First-principles data

With harmonic transition-state theory on r2SCAN+rVV10//rev-vdW-DF2, we obtain for cyclo[C(CH2CH3)(O)CHCCHCH]* → CH3CH2C(O)CHCCHCH* on Ir(211) (remark: the same calculation in rev-vdW-DF2 missed its lab check on barriers) a log10 of the forward rate constant in s⁻¹ at 200 °C of 5.0, a log10 of the forward rate constant in s⁻¹ at 300 °C of 6.5, a log10 of the forward rate constant in s⁻¹ at 400 °C of 7.6 and a log10 of the reverse rate coefficient in s⁻¹ at 300 °C of -4.1.
With harmonic transition-state theory on RPBE//rev-vdW-DF2, we obtain for CH3* + O* -> CH2* + OH* on Ru (10-11) a log10 of the forward rate coefficient in s⁻¹ per surface site at 200 °C, for unit coverages of the reactants of -1.1, a log10 of the forward rate coefficient in s⁻¹ per surface site at 300 °C, for unit coverages of the reactants of 1.4, a log10 of the forward rate coefficient in s⁻¹ per surface site at 400 °C, for unit coverages of the reactants of 3.1 and a log10 kb (s⁻¹ per site, unit coverages) at 300 °C of 4.4.
With harmonic transition-state theory on rev-vdW-DF2, we obtain for the elementary step CH3N* + * → CH2N* + H* on Rh(111) (remark: this method missed its lab check on barriers) a log10 of the forward rate constant in s⁻¹ at 200 °C of 4.4, a log10 of the forward rate constant in s⁻¹ at 300 °C of 5.9, a log10 of the forward rate constant in s⁻¹ at 400 °C of 6.9 and a log10 kb (s⁻¹ per site, unit coverages) at 300 °C of 6.5.
Calculations on the elementary step SiH2F2* + * → SiH2F* + F* on Mo(111) with harmonic transition-state theory on r2SCAN+rVV10//rev-vdW-DF2 (remark: the same calculation in rev-vdW-DF2 missed its lab check on barriers; it probably has a faster way to split) yield a log10 of the forward rate constant in s⁻¹ at 200 °C of 10.6, a log10 of the forward rate constant in s⁻¹ at 300 °C of 11.0, a log10 of the forward rate constant in s⁻¹ at 400 °C of 11.3, a log10 kb (s⁻¹ per site, unit coverages) at 300 °C of 0.2 and a log10 of the probability of reaction per surface impingement from the gas at 300 °C of 0.0.
With harmonic transition-state theory on optB88-vdW//rev-vdW-DF2, we obtain for the reaction CH3N(CH3)CH2CN(CH2)CH3* → CH3N(CH2)CCH2* + N(CH3)2* on Si-terminated NiSi2(111) (remark: the same calculation in rev-vdW-DF2 missed its lab check on barriers) a log10 of the forward rate constant in s⁻¹ at 200 °C of 9.0, a log10 of the forward rate constant in s⁻¹ at 300 °C of 9.8, a log10 of the forward rate constant in s⁻¹ at 400 °C of 10.5 and a log10 kb (s⁻¹ per site, unit coverages) at 300 °C of 2.4.
With harmonic transition-state theory on r2SCAN+rVV10//rev-vdW-DF2, we obtain for Ti(CH3)Cl2* → TiCl2* + CH3* on Si-terminated C54-TiSi2(111) (remark: the same calculation in rev-vdW-DF2 missed its lab check on barriers; a pose that displaces a surface atom is lower) a log10 of the forward rate constant in s⁻¹ at 200 °C of 13.0, a log10 of the forward rate constant in s⁻¹ at 300 °C of 13.1 and a log10 of the forward rate constant in s⁻¹ at 400 °C of 13.1.
Calculations on the dissociation of SiF3CH3* into SiF2CH3* and F* on Si-terminated hexagonal MoSi2(10-11) with harmonic transition-state theory on rev-vdW-DF2 (remark: this method missed its lab check on barriers) yield a log10 of the forward rate constant in s⁻¹ at 200 °C of -0.4, a log10 of the forward rate constant in s⁻¹ at 300 °C of 1.7, a log10 of the forward rate constant in s⁻¹ at 400 °C of 3.1, a log10 kb (s⁻¹ per site, unit coverages) at 300 °C of 2.8 and a log10 of the probability of reaction per surface impingement from the gas at 300 °C of -11.4.
With harmonic transition-state theory on rev-vdW-DF2, we obtain for the elementary step CH3C(O)N* + * → CH3CO* + N* on Ni(111) (remark: this method missed its lab check on barriers) a log10 of the forward rate constant in s⁻¹ at 200 °C of 2.3, a log10 of the forward rate constant in s⁻¹ at 300 °C of 4.1, a log10 of the forward rate constant in s⁻¹ at 400 °C of 5.3 and a log10 kb (s⁻¹ per site, unit coverages) at 300 °C of 6.8.
With harmonic transition-state theory on r2SCAN+rVV10//rev-vdW-DF2, we obtain for the reaction SiHF2* → SiF2* + H* on Ni/Si-terminated NiSi(111) (remark: the same calculation in rev-vdW-DF2 missed its lab check on barriers) a log10 of the forward rate constant in s⁻¹ at 200 °C of 10.2, a log10 of the forward rate constant in s⁻¹ at 300 °C of 10.5, a log10 of the forward rate constant in s⁻¹ at 400 °C of 10.8 and a log10 kb (s⁻¹ per site, unit coverages) at 300 °C of 5.3.
Calculations on the reaction Al(CH3CH(CH2)CH3)3* → Al(CH3CH(CH2)CH3)2* + CH3CH(CH2)CH3* on Al-terminated θ-CuAl2(001) precovered with 21.9 Cu per nm² (slab area 1.83 × 10⁻¹⁴ cm² per cell) with harmonic transition-state theory on rev-vdW-DF2 (remark: this method missed its lab check on clean surfaces' barriers; the layer has a lower arrangement that the search missed; the layer is metastable; may be too fast, as any rise to the separated fragments isn't counted) yield a log10 of the forward rate constant in s⁻¹ at 200 °C of 10.8, a log10 of the forward rate constant in s⁻¹ at 300 °C of 11.2, a log10 of the forward rate constant in s⁻¹ at 400 °C of 11.5 and a log10 of the probability of reaction per surface impingement from the gas at 300 °C of 0.0.